Within r2SCAN+rVV10, the etch step (*Ge)2(*GeCl)SiCl → the surface without it + SiCl2(g) (SiCl2 leaving, with its neighbour's Cl; Ge in place of three of the site's Si neighbours) on Si(100)-(2×1):Cl with one Cl on each dimer atom (simulation cell with a 1.18 nm² cross-section parallel to the surface) is found to have an interatomic Si-Cl distance in the activated complex (bond made by the reaction) of 2.07 Å, a germanium-chlorine distance in the transition-state geometry, for the bond that breaks of 4.71 Å, a length of the shortest of 3 scissile Si-Ge bonds in the transition-state geometry of 2.89 Å, a Si–Ge separation at the saddle point (longest of 3 bonds broken in the reaction) of 4.59 Å and a minimum possible magnitude of the TS imaginary frequency of 32 cm^-1.

The etch step (*NH)(*O)2SiF + HCl(g) → (*O)2SiClF···*NH2 (HCl adding across the Si-N back bond; NH in place of one of the site's O neighbours) on hydroxylated α-cristobalite SiO<sub>2</sub>(101) with 4.9 single silanols per nm² (simulation cell with a 1.63 nm² cross-section parallel to the surface) was studied in r2SCAN+rVV10, where its interatomic Si-Cl distance in the activated complex (bond made by the reaction) equals 2.66 Å, its interatomic N-H distance in the activated complex (bond made by the reaction) equals 1.05 Å, its chlorine-hydrogen distance in the transition-state geometry, for the bond that breaks equals 2.11 Å and its minimum possible magnitude of the TS imaginary frequency equals 87 cm^-1.